Simulation summary

Within r²SCAN+rVV10, orthorhombic Sr₂Nb₂O₇ (010) with a B2 PrHg (100) overlayer is found to have a smallest cross-interface atomic separation of 2.26 Å and an interface dipole barrier of -0.441 eV.
Within r²SCAN+rVV10, rhombohedral B₆P (01-12) with a tetragonal NbAs (101) overlayer is found to have a smallest cross-interface atomic separation of 2.05 Å and an interface dipole barrier of 0.0375 eV.
orthorhombic SrBi₂Ta₂O₉ (110) with a CaCu5-type ThIr₅ (10-10) overlayer was studied in r²SCAN+rVV10, where its smallest cross-interface atomic separation equals 2.10 Å and its interface dipole barrier equals -0.220 eV.
Within r²SCAN+rVV10, Pm-3m YMg(110) on P-4m2 Ga2AsP(100) [zincblende (110)] is found to have a smallest cross-interface atomic separation of 2.72 Å and an interface dipole barrier of -0.771 eV.
Within r²SCAN+rVV10, Pbcn W2C(010) on P-3m1 CaMg2Sb2(0001) is found to have a smallest cross-interface atomic separation of 2.15 Å and an interface dipole barrier of 1.20 eV.
rhombohedral Al₄C₃ (0001) with a tetragonal MnGa (001) overlayer was studied in r²SCAN+rVV10, where its smallest cross-interface atomic separation equals 2.18 Å.
Within r²SCAN+rVV10, polar orthorhombic ZrO₂ (100) with a hexagonal ZrB₂ (11-20) overlayer is found to have a smallest cross-interface atomic separation of 1.48 Å and an interface dipole barrier of -0.483 eV.
orthorhombic InSbS₃ (001) with a tetragonal TiAl₃ (001) overlayer, lattice match 2 was studied in r²SCAN+rVV10, where its smallest cross-interface atomic separation equals 2.20 Å and its interface dipole barrier equals -0.172 eV.
Within r²SCAN+rVV10, monoclinic Ba₃As₁₄ (001) with a hexagonal MoP (10-10) overlayer is found to have a smallest cross-interface atomic separation of 2.33 Å and an interface dipole barrier of 0.682 eV.
rhombohedral Ga₃PO₇ (11-20) with a tetragonal Ba₄As₂O (101) overlayer was studied in r²SCAN+rVV10, where its smallest cross-interface atomic separation equals 2.29 Å.
cubic GeTe (100) with a L12 TmIn₃ (100) overlayer was studied in r²SCAN+rVV10, where its smallest cross-interface atomic separation equals 2.82 Å and its interface dipole barrier equals -0.520 eV.
rhombohedral AgScO₂ (01-12) with a face-centered cubic Al (100) overlayer was studied in r²SCAN+rVV10, where its smallest cross-interface atomic separation equals 1.78 Å and its interface dipole barrier equals 1.16 eV.
Within r²SCAN+rVV10, Pmmn Ag3Sn(001) on P42/mnm ZnSb2O6(100) is found to have a smallest cross-interface atomic separation of 2.09 Å and an interface dipole barrier of -1.95 eV.
Within r²SCAN+rVV10, orthorhombic La₃TaO₇ (001) with an orthorhombic NbB (001) overlayer, lattice match 2 is found to have a smallest cross-interface atomic separation of 2.02 Å and an interface dipole barrier of 0.185 eV.
Within r²SCAN+rVV10, hexagonal NbAu₂ (10-10) with a body-centered cubic Na (110) overlayer is found to have a smallest cross-interface atomic separation of 2.78 Å and a ΔΦ (Na relative to NbAu₂) of -2.55 eV.
trigonal BaSb₂O₆ (11-20) with a cubic TiN (100) overlayer was studied in r²SCAN+rVV10, where its smallest cross-interface atomic separation equals 1.72 Å and its interface dipole barrier equals -2.10 eV.